Simulation summary

lone scandium atom on a free-standing one-layer 1H-WSe2 membrane with a top-side Se vacancy dimer / HSE06+rVV10 on r2SCAN+rVV10 geometries (remark: not checked against measurements) / ΔE‡ for downward passage through the sheet, relative to the landing site on the upper face 3.49 eV / through-layer migration barrier for an atom landing on the lower face, relative to its landing site 1.01 eV
bare Cu2O(111) slab, etch step Br2(g) → 2 Br (each on 1 Cu), with the surface's Cu-Cu formed, and Cu-Cu and Cu-Cu parted (Br2 breaking its Br-Br bond), A_cell = 1.24 nm² / r2SCAN+rVV10 (remark: not checked against measurements; the surface is metastable, as it has a lower form) / product energy relative to the separated reactants -3.97 eV
polar Pca2₁ phase of Hf0.5Zr0.5O2 with 12.5 cat.% Ta and N on 6.25% of anion sites, σ = 0, single SQS configuration, Hf14Zr14Ta4O60N4 / r²SCAN (remark: not checked against measurements) / cell parameter a 5.254 Å / b-axis lattice constant 5.030 Å / c lattice parameter 5.070 Å
amorphous gallium zinc oxide with an atomic Ga:Zn ratio of 1:1, Ga atom (bonded to 4 O; 3.80 Å from the defect) at an O vacancy holding one H (charge +1; as H on metal; the missing O was bonded to 1 Ga and 2 Zn; nearest metals Zn at 1.6 Å, Zn at 1.9 Å, Ga at 2.8 Å, Ga at 3.2 Å and Ga at 3.4 Å) / HSE06 on r2SCAN geometries (remark: such values missed their lab check; a learned potential made the glass; includes a lasting rearrangement of the glass) / ⁷¹Ga C_Q -17.8 MHz
NH2/NH-terminated amorphous Si3N4 (4.3 NH2/nm², 4.3 NH/nm²), band of the rock of CH3 bonded to Si (mixed with the antisymmetric Si-N stretch of N bonded to three Si; skeletal bend at Si bonded to three C and N; the 2nd highest in wavenumber of 4 such; one mode per cell) at the reacting site after the step N-H* + SiMe3(NMe2) → N-SiMe3* + HNMe2, 1.2 nm² per periodic cell / PBEsol (remark: not checked against measurements; one small patch, and a learned potential made the glass; the product may have lower forms) / out-of-plane IR intensity per cell 0.1 km/mol
atomic I adsorbed on Ru(0001) precovered with 1.3 dmpd per nm², 1.59 nm² cell, dmpd: 2,4-dimethylpentadienyl / optB88-vdW//rev-vdW-DF2 (remark: the same calculation in rev-vdW-DF2 missed its lab check on clean surfaces) / energy of adsorption (negative = exothermic) -3.60 eV
cubic diamond (C), N_C center, spin state with total moment 1 μB for defect charge 0 and 0 μB for defect charge -1 / DD-r2SCAN (remark: from an extrapolated curve; such barriers missed their lab check, and real ones can be far lower) / classical barrier for electron capture at charge state 0 (configuration-coordinate diagram) 0.18 eV
non-crystalline Ga2O3, O atom (bonded to 3 Ga; 3.10 Å from the defect) at an O vacancy (charge +2; the missing O was bonded to 3 Ga; nearest metals Ga at 1.9 Å, Ga at 1.9 Å, Ga at 2.0 Å, Ga at 3.1 Å and Ga at 3.2 Å) / r²SCAN (remark: not checked against measurements; a learned potential made the glass; without the cell's charged background, about 0.2 eV higher per unit of positive charge; with the core hole its sign may differ) / initial-state O 1s binding energy relative to the average for oxygen in the defect-free film 0.32 eV / initial-state oxygen 1s core-electron binding energy minus that of the same atom without the defect 0.53 eV
zinc-blende ZnSe (F-43m), Sr on Zn's site / DD-RSH-CAM / maximum stable charge state 1 e / lowest stable charge state 0.00 e
glassy CaMgSi2O6, reaction Si-O + HF → Si-F + H-O of one molecule with one Si-O bond, after reaction at a typical 1.65 Å bond between the Si under attack (4 O neighbors) and the leaving O (2 Si neighbors, bond angle 121°) / r2SCAN+rVV10 (remark: a learned potential made the glass; other bonds change too) / net charge on the attacked Si by Bader partitioning 3.23 e / partial charge (Bader) on the leaving O -1.50 e / QTAIM charge of the molecule's F atom -0.87 e / net atomic charge of the transferred H from Bader analysis 0.66 e
bare monoclinic ZrO2(-111), F atom (bonded to W; F-W 1.83 Å; one of 2 alike) of intact adsorbed WF6, coverage 0.75 per nm² / r2SCAN ΔSCF on r2SCAN+rVV10 geometries (remark: not checked against measurements; at best metastable, as a reacted form is lower) / initial-state contribution to the F 1s core-level shift relative to F bonded to W in gas-phase WF6 -0.74 eV
zinc-blende ZnS (F-43m, cubic), interstitial Cr (Cr_i) diffusion, path: the lowest for long-range travel, charge +1 / r²SCAN (remark: not checked against measurements) / migration barrier at a hydrostatic volumetric strain of -1.5% 0.577 eV / migration barrier at a hydrostatic volumetric strain of +1.5% 0.514 eV / E_m at -2% biaxial (001) in-plane strain, most favourable orientation 0.576 eV / E_m at +2% biaxial (001) in-plane strain, most favourable orientation 0.507 eV / activation energy for migration in the most favorable orientation, uniaxially stressed along [110] to -1% strain 0.540 eV / activation energy for migration in the most favorable orientation, uniaxially stressed along [110] to +1% strain 0.524 eV
amorphous HfO2 with 6.7 OH groups/nm², Cl atom (in Cl3Zr; bonded to Zr, and to Hf of the surface) of the adsorbed product of the step O-H* + ZrCl4 → O-ZrCl3* + HCl, coverage 0.84 × 10¹⁴ cm⁻² / PBEsol ΔSCF on r2SCAN+rVV10 geometries (remark: not checked against measurements; one small patch, and a learned potential made the glass; the product may have lower forms) / Cl 2p3/2 binding energy shift relative to Cl bonded to Zr in gas-phase ZrCl4 -2.85 eV
4-atom Pt cluster on the bare RuO2(110) surface, most stable horizontal arrangement / PBEsol (remark: the slab's magnetism may be an artefact) / shortest intracluster Pt–Pt distance 2.46 Å / closest contact with a surface O atom 2.04 Å / Q_Bader of the cluster 0.86 e / Σm_Hirshfeld over the cluster atoms (spin only) 0.0 Bohr magnetons / cluster–support adhesion energy, E_adh (gas-phase cluster fixed in the adsorbed geometry as reference, positive for binding) 7.70 eV
(101) face of alpha-cristobalite SiO2 carrying 4.9 hydroxyls per square nanometre as single silanols, surface O atom (bonded to Si, and to Sb of the adsorbate; 0.4 Å below the adsorbate-free surface's top heavy atom) beside the adsorbed product of the step O-SbBr2* + H2O → O-SbBr(OH)* + HBr (earlier: SbBr3 binds at O-H and loses Br as HBr), coverage 0.61 × 10¹⁴ cm⁻² / PBEsol ΔSCF on r2SCAN+rVV10 geometries (remark: its lab check passed, but had no case like this; the product may have lower forms; less sure, as electrons probably drifted into a level that the hole pulls down) / binding energy E_b of the oxygen 1s level with respect to the vacuum level of the surface without adsorbates (calibrated to one measured line) 537.48 eV / binding energy offset of the oxygen 1s photoemission peak from the substrate's own peak -0.46 eV
NH3* + O* -> NH2* + OH* step on the Al-terminated NiAl(100) slab / r2SCAN+rVV10//rev-vdW-DF2 (remark: not checked against measurements) / energy of reaction with all species adsorbed separately -0.66 eV
Rh(hfac)(CO)2 adsorbed on Rh(111) precovered with 2.5 CH3 per nm², 1.57 nm² cell, hfac: hexafluoroacetylacetonate / rev-vdW-DF2 (remark: this method missed its lab check on clean surfaces; the search may have missed a lower arrangement of the layer) / energy of adsorption (negative = exothermic) -3.46 eV / E_ads − E_ads(clean surface), positive if weaker -0.08 eV
amorphous indium gallium oxide with an atomic In:Ga ratio of 1:1, O atom (neighbours Ga at 2.00 Å (which has 6 O), Ga at 2.01 Å (5 O), In at 2.09 Å (4 O), In at 2.36 Å (6 O)), quenched, defect-free, sample ID 6 / r²SCAN (remark: not checked against measurements; a learned potential made the glass) / initial-state O 1s binding energy relative to the average for oxygen in the defect-free film 0.10 eV
the gas-phase protolysis TiH(CH3)Cp2 + H2 → TiH2Cp2 + CH4 / PW6B95-D3(BJ)//ωB97X-D3(BJ) (remark: the same calculation in ωB97M-V missed its lab check on transition metals' reaction enthalpies) / enthalpy of reaction at 298 K -41.7 kJ mol⁻¹
Ru2Si (Pnma, orthorhombic), (C_i–v_Ru) defect complex, vacancy on the 4c Ru site whose nearest neighbor is Si at 2.44 Å, in a hole beside the vacant site / PBEsol + defect scattering theory (remark: not checked against measurements; only metastable, as the same atoms are lower as a pair) / average residual resistivity per at.% over crystal directions, dilute limit 61.2 μΩ cm per at.%
an extra N atom in amorphous TaC, in one cell, at the most stable site, with nearby atoms Ta 1.92, Ta 2.05, Ta 2.06 Å away / r²SCAN (remark: a most stable site has a host atom moved to another place, and a lower one may have been missed; a learned potential made the glass) / q_Bader(N) -1.51 e / partial atomic volume Ω_N (rough estimate) 3.8 Å3 / maximum atomic displacement in the host (occurring for C) 5.10 Å
*CH3OH → *CH3O + *H on Mo(110) predosed with chlorine to 8.9 atoms nm⁻², slab cell with a surface area of 1.12 nm² / rev-vdW-DF2 (remark: this method missed its lab check on clean surfaces' barriers) / transition-state energy relative to the adsorbed reactant 0.74 eV / E_TS relative to the gas-phase reactant 0.54 eV
transition state 2 of the aqueous-phase Cd(OH)(H2O)2-SH + HCl reaction (Cd–S scission, cluster model of CdS), 3 further explicit waters, etchant at 1 mol/L, its parts already together, a path on which the metal first binds the new group; at this point: Cd-S breaks / B3LYP-D4/C-PCM / Cd–S distance to the leaving group 3.497 Å / magnitude of the imaginary frequency ν‡ 60 cm⁻¹
Cu2Al3 (P-3m1, trigonal), C at a vacancy of Cu near Cu on Al's site, replacing one 1a Al atom / PBEsol + defect scattering theory (remark: not checked against measurements; may depend on the cell's size) / average residual resistivity per at.% over crystal directions, dilute limit 34.5 μΩ cm per at.%
third saddle point along the aqueous H2O2-mediated V-O bond breaking of VO(OH)2-OVO(OH)2 (cluster model for V2O5), with H2O2 keeping its O-O bond, 3 further explicit waters, etchant at 1 mol/L, a path on which the metal first binds the new group; at this point: H transfer / ωB97M-V/SMD//B3LYP-D4 / Wiberg bond index of the V–O bond to the leaving group 0.77 / partial charge on the central V from IAO population analysis 1.46 e / IAO partial charge of the leaving oxygen atom -0.76 e
the reaction Ni(tmeda)Cl2* → NiCl2* + tmeda* on Al-terminated Ni2Al3(10-11), tmeda: tetramethylethylenediamine / rev-vdW-DF2 (remark: this method puts whole depositions too far uphill) / energy of reaction with all species adsorbed separately -0.17 eV
InGaZnO4 (P2/m, monoclinic), (v_Ga–v_O) defect complex, cation-ordered structure, O site coordinated by 2 Ga + 2 Zn, average distance 1.99 Å, total magnetic moment 1 μB for q = +2 and 2 μB for q = +1, metastable configuration for q = +2 / DD-r2SCAN (remark: may be a broken-symmetry spin state; one charge is never the lowest (negative U); the carrier's state changes on the way, so the curve is extrapolated; from an extrapolated curve; such barriers missed their lab check, and real ones can be far lower) / classical barrier for electron capture at charge state +2 (configuration-coordinate diagram) 0.77 eV
the reaction CH3CH(CH2)CH3* → CH3C(CH2)CH3* + H* on Al-terminated Al3Ta(110) precovered with 17.2 Al per nm², 1.4 nm² cell / r2SCAN+rVV10//rev-vdW-DF2 (remark: not checked against measurements; the surface itself rearranges) / energy of reaction with all species adsorbed separately 0.16 eV
diamond-cubic Ge, (v_Ge–H_i) defect complex, lowest-energy structure taken separately for each charge / HSE06 / lowest principal value of the force dipole tensor at defect charge q = 0 (positive when it dilates the crystal) -13.6 eV / median of the three elastic dipole tensor eigenvalues for the defect with charge 0 (positive when the crystal tends to expand) -2.7 eV / P_1 in the 0 charge state (elastic dipole principal values ordered P_1 ≥ P_2 ≥ P_3, positive for dilatation of the crystal) 3.7 eV
reaction Sc(MeCp)3* → Sc(MeCp)2* + (MeCp)* on Al/Sc-terminated Al3Sc(111) precovered with 6.9 H per nm², slab cell with a surface area of 2.03 nm² / harmonic transition-state theory on RPBE//rev-vdW-DF2 (remark: the barrier may be too high, as the path starts above the reactants' lowest state; the surface itself rearranges; the search may have missed a lower arrangement of the layer; any barrier to entering the layer is left out; no saddle was found on the path; may be too fast, as any rise to the separated fragments isn't counted) / base-10 logarithm of the reaction probability per incident gas molecule at 300 °C, if not blocked by the layer -13.9
gas-phase insertion pathway from RuCl4 + SiH2 to Ru(SiH2Cl)Cl3 / PBE0-D3(BJ) on a saddle from the learned potential OrbMol-v2 (remark: not checked against measurements; DFT didn't confirm this saddle; a ground state's spin is unsure) / TS electronic energy relative to the isolated reactants (singlet surface, step 1 of 2) -48.2 kJ mol⁻¹ / TS electronic energy relative to the isolated reactants (singlet surface, step 2 of 2) -324.9 kJ mol⁻¹
2H-WS2 (P63/mmc) with Tc on 4.17% of the W sites (7.7×10²⁰ cm⁻³), bulk layered crystal, periodic array of neutral dopants, at the undoped r2SCAN+rVV10 lattice, site symmetry mm2, no spin-orbit coupling / r2SCAN on r2SCAN+rVV10 geometries (remark: not checked against measurements; another form is close in energy, and other methods may prefer it) / theoretical mean position of the majority-spin Tc d level in the band gap with respect to the valence band top 0.73 eV / theoretical E_d,min − E_V for the majority-spin Tc d level in the gap 0.54 eV / theoretical top of the spin-majority Tc d states within the gap relative to the valence band maximum 0.80 eV / occupation of the majority-spin Tc d level in the band gap 99 % / technetium share of the majority-spin Tc d band in the band gap 32 %